Computed values

Within LC-ωPBE-D3(BJ)/SMD//B3LYP-D4 with no outer waters, [Fe(H3SiO4)(H2O)5]²⁺ + H3SiO4⁻ = [Fe(H3SiO4)2(H2O)4]⁺ + H2O (aqueous) (ligand, in any protonation state: silicate) (remark: the same calculation in ωB97M-V/SMD missed its lab check; the method's mean absolute error on like measurements is 8.8 log units) is found to have a log10 of the complex formation constant at 25 °C of 17.7.
Within optB88-vdW//rev-vdW-DF2, the reaction Ru(chd)(CO)3* → Ru(cyclo[CH2CHCHCHCHCH])(CO)3* + H* on Ru(0001) precovered with 10.1 O per nm² (1.59 nm² cell, chd: 1,3-cyclohexadiene) (remark: the same calculation in rev-vdW-DF2 missed its lab check on clean surfaces' barriers) is found to have a transition-state energy relative to the adsorbed reactant of 0.78 eV, an E_TS − E(separately adsorbed products) of 0.83 eV and an E_TS relative to the gas-phase reactant of -0.45 eV.
Within r2SCAN + transition-state theory with r2SCAN vibrations, the La adatom on La-terminated C15 Al2La(331) (ideal cut, lowest-energy termination) (remark: this method missed its lab check on pure metals' adatoms; its lowest form is La on Al's site plus Al adatom; uses lower magnetic states in which it wasn't relaxed; this ideal face wouldn't be stable in equilibrium) is found to have a log10 of the defect diffusivity along [-110] in cm²/s at 300 °C of -10.5, a log10 of the surface diffusion coefficient for mass transport times layer thickness, δD_s in cm³/s, at 100 °C along [-110] for the stoichiometric crystal of -26.0, a log10 of the surface diffusion coefficient for mass transport times layer thickness, δD_s in cm³/s, at 300 °C along [-110] for the stoichiometric crystal of -20.7 and a log10 of the surface diffusion coefficient for mass transport times layer thickness, δD_s in cm³/s, at 400 °C along [-110] for the stoichiometric crystal of -19.2.
Within rev-vdW-DF2, Al(Me-amd)Cl2 adsorbed on Al-terminated RuAl(100) (Me-amd: N,N'-dimethylacetamidinate) (remark: this method missed its lab check on binding energies) is found to have a harmonic Gibbs free energy of adsorption at 10 Pa and 200 °C of -0.74 eV, a harmonic Gibbs free energy of adsorption at 10 Pa and 300 °C of -0.41 eV and a harmonic Gibbs free energy of adsorption at 10 Pa and 400 °C of -0.08 eV.
Within HSE06 + Boltzmann transport with a constant mean free path, Cu6 P5 Sr2 in I4/mmm (after r2SCAN structural relaxation) (remark: the same calculation in r2SCAN missed its lab check) is found to have an apparent carrier concentration from the magnitude of the mean Hall coefficient at 295 K of 0.367 ×10²² cm⁻³ and a ratio of Hall mobility to mean free path (in nm) at 295 K of 4.93 cm2/V·s.
gaseous CoCl2(OH)⁺ (quartet, rearranged, cation of: dichloro(hydroxo)cobalt) was studied in ωB97X-D3(BJ), where its Hirshfeld atomic charge of Co equals 0.71 e, its Hirshfeld q_min(Cl) equals -0.09 e, its highest Hirshfeld charge on any Cl atom equals 0.23 e, its Hirshfeld ρ_s(Co) equals 2.75, its minimum Hirshfeld spin population on any Cl atom equals 0.01 and its maximum Hirshfeld spin population on a single Cl atom equals 0.21.
Within r2SCAN+rVV10, a single Y adatom on freestanding 1H-MoS2 monolayer with a vertical O_S + O_S substitutional pair (remark: this method missed its lab check) is found to have an E_b at the lowest-energy site, relative to the free atom (positive = bound) of 3.89 eV, a transition-state energy for penetration relative to the free atom of 0.26 eV, a lowest-energy-site energy with respect to bulk yttrium of 0.44 eV, an E_f of the penetration transition state (μ_Y = bulk Y) of 4.60 eV, a relative energy of the deepest site (zero: adatom on pristine sheet) of -1.25 eV and an energy difference between the penetration transition state and an adatom on the pristine sheet, positive if the transition state is higher of 2.90 eV.
Within PBE0-D3(BJ)/SMD//B3LYP-D4, the aqueous Ge(OH)3-SnH3 + F⁻ reaction (Ge–Sn cleavage, GeSn cluster model) (with 3 extra explicit water molecules and 1 M etchant, via an associative route) (remark: this method missed its lab check) is found to have an effective activation Gibbs energy at 25 °C (maximum rise above the lowest preceding minimum, reactants included) of 109.4 kJ/mol and a log10 of the per-bond transition state theory rate in s⁻¹ at 25 °C in 1 M etchant of -6.4.
Within TASK, a Si monovacancy near the interface between Si3N4 and Si(001) (d = 1.1 Å into Si from interface 2, site coordinated by 2 N and 2 Si atoms) (remark: one site in one model; shallow levels aren't counted; includes a wider rearrangement of the stack) is found to have a stable defect charge at E_F − E_V = 0, with E_V that of Si of 2 e and a stable charge state at the Si CBM of -2 e.
Within r2SCAN on r2SCAN+rVV10 geometries, a C atom (in CO; bonded to O, and to O of the surface) of reacted dicobalt hexacarbonyl tert-butylacetylene (split into C10H10Co2O4 (on Ir), CO (on Ir and O) and CO2 (with O from the slab, with no bond to the surface)) on O-covered Ir(111) (0.25 ML, fcc sites, 2×2) (coverage = 0.98/nm2) (remark: other products may be lower) is found to have a ground-state q_Bader(C) of 2.23 e, a final-state Bader charge of C, including the core-hole charge of 0.97 e and an adsorbate's uptake of Bader electrons in response to core ionisation (overstates the charge transfer) of 1.65.
Ag on C's site in 4H-SiC in P63mc (4H polytype, hexagonal (h) C site, charge +3, no free-carrier scattering, 1e20 defects/cm³, averaged over directions) was studied in PBEsol (partly with r2SCAN force constants) + T-matrix and Boltzmann transport (remark: the same calculation in r2SCAN missed its lab check on dopants that give free carriers; the defect's scattering is probably a little low; from a small supercell, whose images affect the defect strongly), where its lattice thermal conductivity at 300 K with a boundary scattering length of 20 nm equals 23.8 W/mK, its lattice thermal conductivity at 300 K with a boundary scattering length of 100 nm equals 51.4 W/mK and its lattice thermal conductivity at 300 K with a boundary scattering length of 1000 nm equals 93.1 W/mK.
RhI* → Rh* + I* on Rh(111) was studied in rev-vdW-DF2 (remark: this method puts whole depositions too far uphill), where its reaction energy for separately adsorbed reactants and products equals 0.04 eV.
An O atom (bonded to 1 In, 1 Ga and 1 Zn; 1.85 Å from the defect) at interstitial H (charge +1; as a hydroxyl; nearest metals Zn at 2.5 Å, Zn at 2.7 Å, Ga at 2.8 Å, In at 2.8 Å and In at 2.9 Å) in a-InGaZnO (In:Ga:Zn = 2:2:1) was studied in r2SCAN meta-GGA (remark: such values missed their lab check; a learned potential made the glass), where its NQCC C_Q for ¹⁷O equals 3.59 MHz and its EFG asymmetry parameter η equals 0.32.
Ta(HCl)(NH)Cl3 adsorbed on N-terminated ε-TaN(10-11) was studied in rev-vdW-DF2 (remark: some starts fell apart, so it may be short-lived), where its net QTAIM charge on the adsorbate equals -0.95 e, its adsorption-induced work function shift Δφ for a surface area of 1.12 nm² per adsorbate equals -0.30 eV and its highest harmonic wavenumber of the adsorbate equals 3223 cm-1.
The complex formed by a titanium vacancy and interstitial hydrogen (V_Ti–H_i) in antiferrodistortive STO (charge -3, atom: O with 1 H at 0.98 Å, 1 Ti at 2.02 Å and 4 Sr at 2.56 to 2.85 Å, 1.0 Å from the defect) was studied in HSE06 ΔSCF on r2SCAN geometries (remark: such values missed their lab check), where its O 1s BE shift referenced to the same crystallographic site in the pristine host equals 1.21 eV and its O 1s BE shift referenced to the mean over O sites in the pristine host equals 1.20 eV.
Within HSE06 (relaxed in HSE06), one added water molecule (whole or as two hydroxyls) in amorphous In-Ga oxide (In:Ga = 1:5) (at a site beside a void where it rests at charge 0 as two hydroxyls, with O bonded to Ga at 1.89 Å, In at 2.20 Å, Ga at 2.26 Å, and O bonded to Ga at 1.93 Å, Ga at 1.94 Å) (remark: a learned potential made the glass; not checked against measurements, and a related check on crystals missed; one site in one model) is found to have a relative energy of the two-OH form (intact molecule taken as zero) of -0.66 eV.
Within PBE0-D3(BJ)//ωB97X-D3(BJ), the gas-phase ion-pair formation e⁻ + GeMe2(OH)2 → GeMe(OH)2⁺ + CH3⁻ + e⁻ (remark: not checked against measurements) is found to have a thermochemical threshold at 0 K of 10.34 eV.
Within optB88-vdW//r2SCAN+rVV10, the reaction O-H* + SiH(NMe2)3 → O-SiH(NMe2)2* + HNMe2 (SiH(NMe2)3 = tris(dimethylamino)silane) on methylated a-SiO2 (SiOCH model) with 2.8 Si-CH3 and 1.4 OH per nm² (surface cell area 1.45 nm²) (remark: not checked against measurements; one patch of a glass that a learned potential made; the slab may have a lower form) is found to have a reaction energy to the fully separated products, referenced to the separated reactants of -1.12 eV.
Within ωB97M-V//ωB97X-D3(BJ), the gas-phase dissociative electron attachment e⁻ + MeCH=NH → CH3CNH⁻ + H (parent molecule: ethanimine) (remark: not checked against measurements) is found to have a thermochemical threshold at 0 K of 3.56 eV.
Within HSE06 ΔSCF on r2SCAN+rVV10 geometries, an O atom (bonded to C and Ni; one of 2 alike) of gaseous bis(1-dimethylamino-2-propoxo)nickel (Ni(dmap)2) (isolated molecular species) (remark: its lab check passed, but lacked some of these elements) is found to have an O 1s core ionization energy (vacuum-level reference, calibrated using one measured peak) of 535.08 eV and an O 1s chemical shift referenced to the oxygen atom bonded to 2 H in the free H2O molecule of -4.82 eV.
The reaction SiMe3(NMe2) → SiMe3* + NMe2* (dissociative adsorption) on pristine GaAs(110) surface (1.35 nm² supercell) was studied in r2SCAN+rVV10 (remark: not checked against measurements), where its adsorption energy before reaction, E(adsorbed) − E(separated) equals -1.06 eV and its reaction energy from separated reactants to product equals -0.58 eV.
Within r2SCAN+rVV10, the reaction Co(acac)* + Cl* → Co vacancy + CoCl(acac)(g) at a top Co atom (originally bonded to 5 Cl) on CoCl2(10-14) (1.49 nm² supercell) (remark: not checked against measurements) is found to have a ΔE_des of the etch product of 2.25 eV.
Within LAK on r2SCAN geometries, an O atom (bonded to 1 Ga and 2 Zn; 2.85 Å from the defect) at an O vacancy holding one H (charge -1; as H on metal; the missing O was bonded to 1 Ga and 2 Zn; nearest metals Ga at 1.5 Å, Zn at 1.7 Å, Zn at 1.8 Å, Zn at 2.7 Å and Ga at 3.3 Å) in amorphous In-Ga-Zn oxide (In:Ga:Zn = 1:3:6) (remark: such values missed their lab check; a learned potential made the glass; metals trap two of the electrons, and in HSE06 such forms are almost never as stable as charge +1) is found to have a NQCC C_Q for ¹⁷O of 3.92 MHz.
an unsupported (110) slab of rutile TiO2 (space group P42/mnm) containing 3 cation layers (adsorbate-free) was studied in one-shot HSE06 on r2SCAN+rVV10 orbitals and geometries (remark: not checked against measurements; the k-mesh can miss a band edge), where its ionisation potential averaged over the two faces equals 8.40 eV.
One He atom captured by the Si monovacancy in TiSi2 (titanium disilicide) in Fddd (He adjacent to 1 Ti, incl. Si vacancy formation, μ_He from He(g), μ_Si from pure Si) was studied in r2SCAN+rVV10 on rescaled r2SCAN geometries (remark: not checked against measurements), where its dissolution energy neglecting zero-point vibrations equals 3.86 eV and its ZPE-corrected solution energy (ZPE from r2SCAN) equals 3.95 eV.
Within CCSD(T)//ωB97X-D3(BJ), the gas-phase ion-pair formation e⁻ + SeH(NHMe) → Se(NHMe)⁺ + H⁻ + e⁻ (remark: not checked against measurements) is found to have a thermochemical threshold at 0 K of 10.03 eV.
A surface Al atom (bonded to 6 Ni and 4 Al, and to F of the adsorbate; 0.1 Å above the adsorbate-free surface's top heavy atom; one of 2 alike) beside reacted F2 (split into 2 × F (on Al)) on pristine NiAl(110) (coverage = 1.08/nm2) was studied in PBEsol ΔSCF on r2SCAN+rVV10 geometries (remark: its lab check passed, but had no case like this; other products may be lower), where its Al 2p3/2 relative binding energy (substrate line set to zero) equals 0.50 eV.
Within r2SCAN meta-GGA, an O atom (bonded to 3 Ga; 3.54 Å from the defect) at an O vacancy (charge +2; the missing O was bonded to 1 In, 1 Ga and 1 Zn; nearest metals In at 2.8 Å, Zn at 2.9 Å, Ga at 3.1 Å, In at 3.3 Å and Ga at 3.5 Å) in a-InGaZnO (In:Ga:Zn = 2:3:1) (remark: such values missed their lab check; a learned potential made the glass; includes a lasting rearrangement of the glass) is found to have a NQCC C_Q for ¹⁷O of 5.61 MHz and an EFG asymmetry parameter η of 0.22.
aniline adsorbed on Si(100)-(2×1), with one Cl on each dimer atom (molecular adsorption, coverage 0.85 nm⁻²) was studied in RPA@PBEsol//r2SCAN+rVV10 (remark: not checked against measurements), where its adsorption energy E_ads (negative = exothermic) equals -0.29 eV.
the first transition state in the aqueous cleavage of the Si-O bond of Si(OH)3-OH by H2PO4⁻ (3 further explicit waters, etchant at 1 mol/L, associative path; at this point: Si-O forms and H transfer) was studied in ωB97M-V/SMD//B3LYP-D4, where its WBI(Si–O_leaving) equals 0.56, its q_IAO(central Si) equals 1.88 e, its intrinsic atomic orbital (IAO) charge of the departing oxygen equals -0.79 e and its Wiberg bond order (WBO) of the forming silicon–oxygen bond equals 0.43.
Re on Si's site in beta-Si3N4 in P63/m was studied in DD-RSH-CAM, where its nearest-neighbor Re-N distance (charge state -1) equals 1.89 Å, its Δr(Re) from the lattice site, q = -1 equals 0.39 Å, its nearest-neighbor Re-N distance (charge state -4) equals 1.77 Å, its Δr(Re) from the lattice site, q = -4 equals 0.90 Å, its nearest-neighbor Re-N distance (charge state -5) equals 1.90 Å and its Δr(Re) from the lattice site, q = -5 equals 0.80 Å.
Within scalar-relativistic CCSD(T), a two-atom system of uncharged Al and Rh in free space (lowest state found, impact parameter b = 0, vs. E_cm) (remark: not checked against measurements) is found to have a turning-point distance for a collision energy of 1 eV of 1.638 Å, a turning-point distance for a collision energy of 3 eV of 1.567 Å, a turning-point distance for a collision energy of 10 eV of 1.419 Å, a turning-point distance for a collision energy of 30 eV of 1.228 Å, a turning-point distance for a collision energy of 100 eV of 0.988 Å and a turning-point distance for a collision energy of 300 eV of 0.751 Å.